{"compound": "amorphous WO₃ with an OH density of 4.1 nm⁻², as a model of native W oxide", "system": "reaction C3H9Si* + H2 → C3H10Si + H* at a full inhibitor layer of (dimethylamino)trimethylsilane (bound by SiMe3(NMe2) + H* → SiC3H9* + C2H7N; 2.7 per nm²), lateral cell area 1.46 nm², under 10 Pa of gas", "method": "transition-state theory on ωB97M-V//r2SCAN+rVV10", "remark": "r2SCAN+rVV10 missed its lab check on layers' densities and losses; a higher saddle may lie on the way; one patch of a glass that a learned potential made", "Arrhenius parameter E_a for the rate constant from the adsorbed state at 250 °C [eV]": 2.34, "log10(k/s⁻¹) from the adsorbed state at 250 °C": -11.5, "log10 of the backward rate constant (s⁻¹) at 250 °C": 2.5, "log10 of the reactive sticking coefficient at 250 °C": -24.3}
{"compound": "Al(111) + 1.2 Cl/nm² (adsorbed on the bare surface)", "system": "lateral cell area of 0.83 nm²", "method": "r2SCAN+rVV10", "remark": "from a provisional projection", "⟨ICOHP⟩ of intact Al–Al back bonds, before modification, surface Al sites taking up 1 added Cl [eV]": -1.97, "average back-bond ICOHP to Al after surface modification (unbroken bonds, surface Al with 1 added Cl) [eV]": -1.63}
{"compound": "Cu (copper)", "space_group": "Fm3̄m", "system": "surface step with line direction [001] on the (110) plane, obtained from the unreconstructed stepped (320) surface with single-layer steps and 6.3 Å terraces", "method": "PBEsol", "decrease in step formation energy per step period upon structural relaxation [meV]": 12, "number of missing neighbors within 3.03 Å per step period, in excess of those of the terraces": 1, "periodicity L along the step direction [Å]": 3.57, "height difference between adjacent terraces [Å]": 1.26}
{"compound": "amorphous InGaZnO_x (In/Ga/Zn molar ratio 10/1/1)", "system": "In atom (bonded to 5 O; 2.56 Å from the defect) at an O vacancy (charge +2; the missing O was bonded to 4 In; nearest metals In at 2.2 Å, In at 2.5 Å, In at 2.6 Å, In at 2.6 Å and In at 3.7 Å)", "method": "r2SCAN", "remark": "such values missed their lab check, which had only other elements; a learned potential made the glass", "¹¹⁵In C_Q [MHz]": -184, "quadrupolar asymmetry parameter η_Q": 0.62}
{"compound": "melt-quenched amorphous InGaZnO₄ (quench rate 3 K/ps)", "system": "In atom (bonded to 6 O; to 5 O without the defect; 3.35 Å from the defect) at interstitial H (charge -1; as H on metal; nearest metals Zn at 1.6 Å, In at 1.8 Å, In at 3.4 Å, In at 3.4 Å and Zn at 3.4 Å)", "method": "HSE06 on r2SCAN geometries", "remark": "such values missed their lab check, which had only other elements; a learned potential made the glass; usually not the lowest form at this charge; includes a lasting rearrangement of the glass", "¹¹⁵In C_Q [MHz]": 295}
{"compound": "hydroxyl-terminated monoclinic HfO₂(1̄11) with 2.3 terminal and 2.3 bridged OH per nm²", "system": "band of the antisymmetric C-F stretch of CF bonded to C and two F (mixed with the skeletal bend at C bonded to C and three F; the lower in wavenumber of 2 such; one mode per cell) at the reacting site after the step OH* + CF3COOH → O2CCF3* + H2O, lateral cell size 1.3 nm²", "method": "rev-vdW-DF2", "remark": "not checked against measurements; the product may have lower forms", "IR intensity per cell with the field normal to the surface [km/mol]": 3.8}
{"compound": "rhombohedral YOF", "space_group": "R-3m", "system": "interstitial P", "method": "DD-RSH-CAM", "remark": "a lower state may be missing; the host's gap may be too wide; this method missed its lab check", "(+3/+1) defect level above the top of the valence band [eV]": 4.99, "(+3/+1) defect level below the bottom of the conduction band [eV]": 3.53, "(+1/−1) defect level above the top of the valence band [eV]": 5.16, "(+1/−1) defect level below the bottom of the conduction band [eV]": 3.36, "(−1/−3) defect level above the top of the valence band [eV]": 6.03, "(−1/−3) defect level below the bottom of the conduction band [eV]": 2.49}
{"compound": "clean Si(001)-2×1 with −1.5% in-plane biaxial strain", "system": "reaction Pb (adatom) + Si (top layer) → Pb (top layer) + Si (adatom) (an adatom's exchange into the top layer), 2.29 nm² slab cell", "method": "r2SCAN+rVV10", "remark": "not checked against measurements; a higher saddle may lie on the way; a structure isn't fully relaxed", "activation energy barrier (E_a) [eV]": 1.35, "energy barrier of the reverse step [eV]": 0.98}
{"compound": "(101)-oriented α-cristobalite SiO₂ with a single-silanol surface concentration of 4.9 × 10¹⁴ cm⁻²", "system": "N atom (in CHNO; bonded to H and C, and to Si of the surface) of reacted HNCO (turned into CH2NO2 (with OH from the slab, on Si)), θ = 0.61 nm⁻²", "method": "r2SCAN+rVV10", "remark": "other products may be lower", "interatomic distance between bonded N and H atoms [Å]": 1.01, "interatomic distance between bonded N and C atoms [Å]": 1.36, "bond length between adsorbate N and surface Si [Å]": 1.74, "Δz above the uppermost heavy atom of the adsorbate-free surface [Å]": 0.1}
{"compound": "two-atom system of uncharged Mg and W in free space", "system": "energies in the center-of-mass system, collision at zero impact parameter, lowest state found", "method": "scalar-relativistic r2SCAN", "remark": "not checked against measurements", "minimum internuclear distance at a collision energy of 300 eV [Å]": 0.764, "minimum internuclear distance at a collision energy of 1000 eV [Å]": 0.540, "minimum internuclear distance at a collision energy of 3000 eV [Å]": 0.3733}
{"compound": "tetragonal rutile tin(IV) oxide", "system": "Ag on the Sn site, most stable configuration of each charge state", "method": "DD-r2SCAN", "remark": "not checked against measurements", "lowest principal value of the force dipole tensor at defect charge q = +1, Fermi level at the top of the valence band (positive when it dilates the crystal) [eV]": -8.2, "intermediate principal value of the elastic dipole tensor (positive = expansive) for charge state +1, Fermi level at the VBM [eV]": -4.0, "P_max(q = +1, E_F = E_VBM), largest eigenvalue of the elastic dipole tensor (positive = expansion) [eV]": -2.8}
{"compound": "gas-phase DEA channel AlH(SiH₃) + e⁻ → AlH + SiH₃⁻", "method": "B2GP-PLYP-D3(BJ)//ωB97X-D3(BJ)", "remark": "not checked against measurements", "thermochemical onset at 0 K [eV]": 0.31}
{"compound": "reaction Rh(C2H4)(Cp)* → Rh(C2H4)* + (Cp)* on Si-terminated MnP-type RhSi(011) (axes b < a < c)", "method": "rev-vdW-DF2", "remark": "this method puts whole depositions too far uphill", "reaction energy with each species adsorbed separately [eV]": 0.01}
{"compound": "NaCl-type MgO–BeO superlattice with (110) orientation", "system": "period of 5 + 1 cation planes, relaxed to zero stress, Pm", "method": "r2SCAN+rVV10", "remark": "not checked against measurements", "effective coordination number (ECN) of beryllium": 3, "maximum displacement d_max of Be from its ideal site [Å]": 0.88, "maximum displacement d_max of O from its ideal site [Å]": 0.26}
{"compound": "neutral loss of SH on electron ionization of gaseous Ti(SH)₄ (products: Ti(SH)₃⁺ + SH + 2 e⁻)", "method": "ωB97M-V//ωB97X-D3(BJ)", "remark": "not checked against measurements", "thermochemical onset at 0 K [eV]": 10.83}
{"compound": "gas-phase reaction Al(CH3CH(CH2)CH3)2Br → Al(CH3CH(CH2)CH3)Br + CH3CH(CH2)CH3", "method": "RPBE//PBE0-D3(BJ)", "remark": "not checked against measurements", "ΔH_298K of reaction [kJ/mol]": 267.7}
{"compound": "H-passivated Si(001)-(2×1) with +3.0% biaxial in-plane strain", "system": "reaction GeH4(g) + H* → GeH3* + H2(g) (exchange with a surface group; the two bonds swap partners) at a surface Si atom, 2.51 nm² slab cell", "method": "HSE06-D3(BJ)//r2SCAN+rVV10", "remark": "not checked against measurements; a lower path may exist", "E_a from the adsorbed state [eV]": 2.50, "apparent barrier referenced to separated reactants [eV]": 2.18, "activation energy of the reverse reaction starting from the adsorbed products [eV]": 2.58, "energetic span of the reaction path, desorption included (largest rise from any state to a later one) [eV]": 2.50}
{"compound": "gas-phase reaction Ag(OEt) → Ag + OEt", "method": "ωB97M-V//PBE0-D3(BJ)", "remark": "not checked against measurements", "bond dissociation enthalpy at 298 K [kJ/mol]": 182.3, "Δ_rG (298 K, 1 bar) [kJ/mol]": 145, "Δ_rG (500 K, 1 bar) [kJ/mol]": 119, "Δ_rG (700 K, 1 bar) [kJ/mol]": 93}
{"compound": "reaction SnFI₂(g) + e⁻ → SnFI⁻(g) + I(g)", "method": "r2SCAN-D4//ωB97X-D3(BJ)", "remark": "not checked against measurements", "thermochemical onset at 0 K [eV]": -0.60}
{"compound": "Ge (germanium)", "system": "substitutional Sn atom paired with a substitutional B atom, at the measured lattice, charge -1, atom: Sn with 1 B at 2.30 Å and 3 Ge at 2.61 Å, part of the defect", "method": "HSE06 ΔSCF on r2SCAN geometries", "remark": "such values missed their lab check, which had only other elements; one k-point can split like atoms by about 0.3 eV", "ΔE_B(Sn 3d) relative to Sn_Ge (q = 0) [eV]": -0.29}
{"compound": "bare Co(0001) slab", "system": "O atom (in C5MoO5; bonded to C, and to Co of the surface; one of 2 alike) of reacted Mo(CO)6 (split into C5MoO5 (on Co) and CO (on Co)), θ = 1.19 nm⁻²", "method": "RPBE ΔSCF on r2SCAN+rVV10 geometries", "remark": "its lab check passed, but had no case like this; other products may be lower", "O 1s XPS peak position on a Fermi-referenced binding-energy scale calibrated with one measured line [eV]": 531.01}
{"compound": "coherent, periodic (001) multilayer of perovskite-phase SrTiO₃ and SrHfO₃", "system": "1 and 1 cation planes in turn, stress-free, space group Pc, pseudocubic axes a ≤ b", "method": "LDA", "remark": "the same calculation in PBEsol on the r2SCAN+rVV10 structure missed its lab check; its symmetry isn't settled", "electronic dielectric constant along a": 5.14, "ion-clamped dielectric constant along b": 5.14, "ε_∞ (E ∥ c)": 5.25}
{"compound": "two-atom system of uncharged V and Rh in free space", "system": "lowest electronic state found, classical scattering, repulsive part of the potential, vs. center-of-mass energy", "method": "scalar-relativistic CCSD(T)", "remark": "not checked against measurements; less sure, as one determinant describes the pair poorly", "σ_m at 100 eV [Å²]": 3.64, "σ_m at 300 eV [Å²]": 2.37, "σ_m at 1000 eV [Å²]": 1.36, "σ_m at 3000 eV [Å²]": 0.706}
{"compound": "a-Si₃N₄ surface bearing 4.3 NH₂ groups and 4.3 NH groups per nm²", "system": "(cyclopentadienyl)tris(dimethylamido)zirconium adsorbed, lateral cell area: 1.16 nm²", "method": "transition-state theory on r2SCAN+rVV10", "remark": "not checked against measurements; one patch of a glass that a learned potential made; the slab has a lower form", "molecular desorption activation energy from the local Arrhenius slope at 250 °C [eV]": 0.98, "lg(A/s⁻¹) for desorption of the undissociated molecule, T = 250 °C": 19.1, "log10(k_des/s⁻¹) for molecular desorption at 150 °C": 7.3, "log10(k_des/s⁻¹) for molecular desorption at 250 °C": 9.6, "log10(k_des/s⁻¹) for molecular desorption at 350 °C": 11.1, "log10(k_des/s⁻¹) for molecular desorption at 450 °C": 12.2}
{"compound": "CH₃CH₂CH₃* on Si-terminated Mo₅Si₃(110)", "method": "r2SCAN+rVV10//rev-vdW-DF2", "remark": "the same calculation in rev-vdW-DF2 missed its lab check on binding energies", "harmonic free energy of adsorption at 10 Pa and 200 °C [eV]": 0.72, "harmonic free energy of adsorption at 10 Pa and 300 °C [eV]": 0.93, "harmonic free energy of adsorption at 10 Pa and 400 °C [eV]": 1.13}
{"compound": "clean RuAl(110)", "system": "surface Al atom (bonded to 6 Ru and 4 Al, and to Br of the adsorbate; 0.1 Å below the adsorbate-free surface's top heavy atom) beside reacted HBr (split into Br (on Al and Ru) and H (on Ru)), θ = 1.00 nm⁻²", "method": "r2SCAN ΔSCF on r2SCAN+rVV10 geometries", "remark": "its lab check passed, but had no case like this; its calibration, in a metal, may not carry over; other products may be lower", "Al 2p3/2 XPS peak position on a Fermi-referenced binding-energy scale calibrated with one measured line [eV]": 72.50}
{"compound": "Re single atom on defective free-standing 1H-WS₂ monolayer with one missing W atom", "method": "rev-vdW-DF2 on r2SCAN+rVV10 geometries", "remark": "the same calculation in r2SCAN+rVV10 missed its lab check; a second code binds it more weakly", "maximum binding energy over all sites, relative to the free atom (positive = bound) [eV]": 12.65}
{"compound": "gaseous SbMe2(tBu)", "method": "PBE0-D3(BJ)", "minimum Sb-C distance from the central atom to a ligand [Å]": 2.157, "max. Sb-C bond length (central atom to ligand) [Å]": 2.203, "q_IAO of the central Sb [e]": 0.69, "net atomic charge of the central antimony atom by Bader partitioning [e]": 1.04}
{"compound": "Ta", "space_group": "Im-3m", "system": "free-standing 0.5 nm thick (100) film, 3 atomic layers, 300 K, current along [011]", "method": "r2SCAN", "remark": "not checked against measurements", "ballistic electrical conductance per unit width with a rigid -0.2 eV shift of the Fermi level [G₀/nm]": 7.99, "ballistic electrical conductance per unit width with a rigid -0.1 eV shift of the Fermi level [G₀/nm]": 7.60, "ballistic electrical conductance per unit width with a rigid +0.1 eV shift of the Fermi level [G₀/nm]": 5.94, "ballistic electrical conductance per unit width with a rigid +0.2 eV shift of the Fermi level [G₀/nm]": 4.57}
{"compound": "a-Al₂O₃ with a surface OH coverage of 7.2 per nm²", "system": "reaction O-H* + MoCp2H2 → O-MoH2(C5H5)* + CpH (MoCp2H2 = bis(cyclopentadienyl)dihydridomolybdenum) at a full inhibitor layer of bis(dimethylamino)dimethylsilane (bound by SiMe2(NMe2)2 + H* → SiC4H12N* + C2H7N; 1.8 per nm²), less one molecule per cell,, lateral cell area: 1.11 nm²", "method": "r2SCAN+rVV10", "remark": "one patch of a glass that a learned potential made; the slab has a lower form", "reacting H···C separation at the transition state [Å]": 1.36, "reacting Mo···O separation at the transition state [Å]": 2.08, "reacting O···H separation at the transition state [Å]": 1.26, "r_TS(Mo–C), shortest of 5 reacting contacts [Å]": 2.19, "longest reacting Mo–C distance at the TS (of 5) [Å]": 3.15}
{"compound": "amorphous In-Zn-O with In:Zn = 1:3", "system": "O atom (bonded to 1 In and 4 Zn; 3.98 Å from the defect) at an O vacancy holding one H (charge +1; as H on metal; the missing O was bonded to 1 In and 3 Zn; nearest metals Zn at 1.9 Å, Zn at 2.0 Å, In at 2.3 Å, Zn at 2.4 Å and Zn at 3.1 Å)", "method": "r2SCAN", "remark": "not checked against measurements; a learned potential made the glass; without the cell's charged background, about 0.2 eV higher per unit of positive charge; with the core hole its sign may differ", "O 1s XPS binding energy shift (initial-state approximation) referenced to the mean of all O sites in the defect-free film [eV]": -0.13, "O 1s BE shift (initial state only, same atom, defective minus pristine) [eV]": 0.01}
{"compound": "a Si dangling bond (backed by two N and one O) near the interface of Si2N2O on Si(001)", "system": "3.5 Å into the amorphous Si2N2O from interface 1, total charge 0, reaction: Si-H + HF → Si-F + H2", "method": "r2SCAN", "remark": "one path at one site in one model; the products have a lower arrangement; not checked against measurements", "E_TS − E_FS [eV]": 1.85, "reaction energy ΔE_r (E_FS − E_IS) [eV]": -0.43}